DFT results

an Al vacancy near the interface of SiO2 on the polar faces of Al0.25Ga0.75N, 5.8 Å into the Al0.25Ga0.75N from interface 1, the metal face, (0001), of Al0.25Ga0.75N against SiO2, at a site bonded to 4 N / r2SCAN (remark: one site in one model; a metastable level in HSE06; a broken-symmetry spin state; the same calculation in HSE06 missed its lab check) / thermodynamic charge-state transition energy (+1/0) from the valence band top of Al₀.₂₅Ga₀.₇₅N 0.26 eV
an Al vacancy near the interface of Al2O3 on Al0.25Ga0.75N(0001), 4.1 Å into the Al0.25Ga0.75N from interface 2, the N face, (000-1), of Al0.25Ga0.75N against Al2O3, at a site bonded to 4 N / HSE06 (remark: one site in one model; a metastable level; the defect moves or rebonds away from this site; a broken-symmetry spin state; this method missed its lab check) / thermodynamic charge-state transition energy (+2/+1) from the valence band top of Al₀.₂₅Ga₀.₇₅N 1.04 eV / (+2/+1) charge transition level below the CBM of Al₀.₂₅Ga₀.₇₅N 2.67 eV / +2/+1 trap level above the valence band edge of amorphous Al₂O₃ 2.08 eV / EC − Et (+2/+1, a-Al₂O₃) 3.36 eV
•N≡Si2Ga dangling bond with an added F, near the interface of Si₃N₄ on polar-face Al₀.₂₅Ga₀.₇₅N, a-Si₃N₄, 1.1 Å from interface 1 on metal-polar Al₀.₂₅Ga₀.₇₅N(0001) / HISS (remark: one site in one model; a metastable level in HSE06; a lower structure may be missing; the passivant doesn't stay bonded at the defect; the defect moves or rebonds away from this site; the carrier is trapped on other atoms nearby; the same calculation in HSE06 missed its lab check) / thermodynamic charge-state transition energy (+1/-1) from the valence band top of Al₀.₂₅Ga₀.₇₅N 1.42 eV